Compound	Symmetry	System	Method	Remark	Result
Ru (0001), bare	-	reaction Hf(OiPr)4 → C12H27HfO4* + H* (by C-H scission; Hf(OiPr)4 = tetraisopropoxohafnium) at a full inhibitor layer of butanethiol (bound by BuSH → C4H9S* + ½ H2; 5.7 per nm²), less one molecule per cell,, 1.57 nm² supercell	optB88-vdW//r2SCAN+rVV10	not checked against measurements; an unconfirmed saddle	transition-state energy relative to the separated reactants 0.01 eV; ETS − EIS, with the adsorbed state as initial state (IS) 1.39 eV; change in transition-state energy on inhibition, inhibited minus uninhibited, most favourable site on each surface 2.14 eV
hydrogen-passivated (2×1) reconstruction of the silicon (001) surface, outside the reaction site	-	reaction GeH3CH3(g) → GeH2CH3* + H* (dissociative adsorption) at the two atoms of one dimer (bare Si and bare Si), 2.36 nm² surface cell	HSE06-D3(BJ)//r2SCAN+rVV10 with a CCSD(T) cluster correction	not checked against measurements	adsorption energy before reaction, E(adsorbed) − E(separated) -0.45 eV; reaction energy from separated reactants to product -2.59 eV
P–Os pair (neutral atoms, isolated)	-	lowest-lying state found, classical elastic scattering, repulsive part of the interaction, vs. relative kinetic energy	scalar-relativistic Hartree-Fock	not checked against measurements	momentum-transfer cross section at 100 eV 4.01 Å²; momentum-transfer cross section at 300 eV 2.50 Å²; momentum-transfer cross section at 1000 eV 1.32 Å²; momentum-transfer cross section at 3000 eV 0.674 Å²
monoclinic HfO2	P21/c, no. 14	Si_{Hf}, μ_tot(q = +1) = 1 μB, μ_tot(q = 0) = 0 μB	hybrid DFT (HSE06)	-	ΔQ in the one-dimensional configuration coordinate diagram (+1/0) 3.43 amu^½ Å; max. atomic displacement, +1/0 0.30 Å
aqueous reaction HOOCCOOH + Sn(OH)2(CH3)(OSn(OH)2(CH3)) → Sn(OH)3(CH3) + Sn(OH)2(CH3)(OC(O)(C(O)(OH)))	-	un-ionized molecules at 1 M in pure water, without explicit solvation	ωB97M-V/C-PCM//B3LYP-D4	checked against only a few measurements	free-energy change ΔG from reactants to products at 25 °C -18.4 kJ/mol
4H-SiC	-	Co_{Si}, 2b site, CN = 4 (C), d_avg = 1.89 Å	DD-RSH-CAM	-	Co–C nearest-neighbour bond length for charge -2 2.04 Å; off-centre displacement of the Co atom at charge -2 0.00 Å
gaseous Fe(PF3)⁻	-	quartet, anion of: (trifluorophosphine)iron	ωB97M-V//ωB97X-D3(BJ)	the doublet is spin-contaminated, so the true gap may differ much	electronic energy difference E(doublet) − E(quartet) 0.46 eV
the gas-phase reaction Zr(OH) → Zr + OH	-	-	a collision-limit estimate on PBE0-D3(BJ)	not checked against measurements; spin-orbit coupling is treated only roughly; a ground state's spin is unsure	log10(k∞,max/s⁻¹) at 200 °C -39.5; log10(k∞,max/s⁻¹) at 300 °C -29.8; log10(k∞,max/s⁻¹) at 400 °C -23.1
aqueous equilibrium [NbO(O2)2(H2O)2]⁻ + H2O2 ⇌ [Nb(O2)3(H2O)]⁻ + 2 H2O	-	ligand, in any protonation state: peroxide	ωB97M-V/SMD//B3LYP-D4 with no outer waters	not checked against measurements, and ωB97M-V/SMD's mean absolute error on binding constants is 8.1 log units	log10(Keq) at T = 25 °C 4.1; ΔG° of reaction at 25 °C -23.3 kJ/mol
Hf4 Ni1 P1	P4/mcc, no. 124	r2SCAN lattice parameters and atomic positions	PBEsol + Boltzmann transport with a constant mean free path	the same calculation in r2SCAN missed its lab check	Hall carrier density at 295 K from the absolute value of the average Hall coefficient 4.90 ×10²² cm⁻³; Hall-effect mobility at 295 K per nm of carrier mean free path 0.737 cm² V⁻¹ s⁻¹
Ga2O3 (amorphous)	-	Ga atom (neighbours O at 1.88, 1.88, 1.96 and 2.34 Å; H at 1.55 Å; nearest metal Ga at 2.99 Å; 1.55 Å from the defect) at an O vacancy holding one H (charge 0; as H on metal; the missing O was bonded to 3 Ga; nearest metals Ga at 1.7 Å, Ga at 1.9 Å, Ga at 2.5 Å, Ga at 3.3 Å and Ga at 3.3 Å)	DFT (r2SCAN)	not checked against measurements; a learned potential made the glass; this method's Ga and In couplings were 30 to 70% too small in two measured radicals; the isotropic part lacks core polarization; this form is never the stable one in HSE06	isotropic hyperfine coupling a_iso of gallium-69 346 MHz; smallest-magnitude principal component of the ⁶⁹Ga HFC tensor 331 MHz; gallium-69 principal hyperfine parameter A of intermediate magnitude 332 MHz; principal ⁶⁹Ga HFCC (largest in magnitude) 374 MHz
InGaZnO4 (amorphous)	-	Ga atom (bonded to 4 O; 3.81 Å from the defect) at an O vacancy holding two H (charge +2; as one H on metal and a hydroxyl; the missing O was bonded to 3 In and 1 Zn; nearest metals In at 2.0 Å, In at 2.3 Å, In at 2.4 Å, Zn at 2.4 Å and Zn at 3.0 Å)	DFT (r2SCAN)	not checked against measurements; a learned potential made the glass; without the cell's charged background, about 0.2 eV higher per unit of positive charge; with the core hole its sign may differ	initial-state Ga 1s binding energy relative to the average for gallium in the defect-free film 0.31 eV; initial-state contribution to the Ga 1s binding energy shift, referenced to the same atom with no defect present 0.23 eV
the reaction BF* + H* → HF* + B* on Rh(211)	-	-	rev-vdW-DF2	not checked against measurements	ΔE_rxn (species adsorbed separately) 1.46 eV
isolated Ru adatom on W(110) under 3% biaxial tensile strain	-	-	transition-state theory on PBEsol with r2SCAN+rVV10's prefactor	not checked against measurements	hop frequency per pathway in the easiest direction at 25 °C 0.0041 s⁻¹; hop frequency per pathway in the easiest direction at 100 °C 3.4 s⁻¹; hop frequency per pathway in the easiest direction at 250 °C 7500 s⁻¹; hop frequency per pathway in the easiest direction at 400 °C 530000 s⁻¹
Si–Fe pair (neutral atoms, isolated)	-	most stable electronic state found within the spin-unrestricted approach	scalar-relativistic r2SCAN	-	net number of unpaired electrons at 1.1 Å 0.00; net number of unpaired electrons at 1.2 Å 2; net number of unpaired electrons at 1.3 Å 2; net number of unpaired electrons at 1.4 Å 2; net number of unpaired electrons at 1.5 Å 2; net number of unpaired electrons at 1.6 Å 2
an adlayer of atomic N on Co/Si-terminated CoSi2(110)	-	1.21 nm² cell	r2SCAN+rVV10//rev-vdW-DF2	not checked against measurements; may be too high, as it was run without spin	integral formation energy per adsorbate at 0.8 nm⁻², referred to gaseous N2 -0.51 eV
β-Si3N4(0001) with 6.0 OH and 6.0 NH per nm²	-	etch step (*N)2(*NH)Si(OH) + H2O(g) → (*N)2Si(OH)2···*NH2 (H2O adding across the Si-N back bond (to *NH)), 1.50 nm² cell	HSE06-D3(BJ)//r2SCAN+rVV10 with a ωB97M-V cluster correction	r2SCAN+rVV10 missed its lab check on barriers; the surface is metastable, as it has a lower form	E(TS) − E(adsorbed reactants) 2.10 eV; transition-state energy relative to the separated reactants 1.54 eV; ΔE‡_rev 0.55 eV
Cu (111), bare	-	inhibitor layer of methanethiol (bound by MeSH → CH3S* + ½ H2), 1.48 nm² supercell	rev-vdW-DF2//r2SCAN+rVV10	r2SCAN+rVV10 missed its lab check on layers' densities and losses	reaction energy per added molecule from 4 to 4.7 per nm² -1.00 eV; reaction energy per added molecule from 4.7 to 5.4 per nm² -1.02 eV; reaction energy per added molecule from 5.4 to 6.1 per nm² -1.03 eV; reaction energy per added molecule from 6.1 to 6.7 per nm² 0.38 eV
SnO2 (P42/mnm) with a substitutional tantalum concentration of 1.7×10²¹ cm⁻³ (6.25% of the tin positions)	-	periodically repeated neutral dopants, lattice constants fixed at the undoped r2SCAN values, no SOC	HSE06 on r2SCAN geometries	this method missed its lab check	electron optical mass 0.503 m₀; plasma energy Ep without background dielectric screening 2.17 eV
gas-phase dissociative ionization e⁻ + SnH3(SiMe3) → SnH3⁺ + SiMe3 + 2 e⁻	-	-	r2SCAN-D4//ωB97X-D3(BJ)	not checked against measurements	thermochemical threshold at 0 K 10.49 eV
RuO2	P42/mnm	interstitial H, most stable site, H next to 1 O	DFT (r2SCAN)	run without spin, though r2SCAN would give the crystal moments; rough, from a coarse k-mesh	trace of the relaxation volume tensor 3.5 Å^3
amorphous In-Ga mixed oxide with a molar In-to-Ga ratio of 3:1	-	O atom (bonded to 1 In and 2 Ga at 1.86 to 2.14 Å), defect-free quenched configuration #3	LAK on r2SCAN geometries	such values missed their lab check; a learned potential made the glass	¹⁷O quadrupole coupling C_Q (eQV_zz/h) 4.54 MHz
AlCl2F/NiAl(110) with mixed Al/Ni termination	-	-	rev-vdW-DF2	this method missed its lab check	adsorbate binding energy (negative = attractive) -1.78 eV; reaction energy to form it from solid aluminum and gaseous HCl, HF and H2 -5.03 eV
the gas-phase dissociation GeH(vinyl) → GeH + C2H3	-	-	PBE0-D3(BJ)//ωB97X-D3(BJ)	not checked against measurements	bond cleavage energy at 0 K 3.10 eV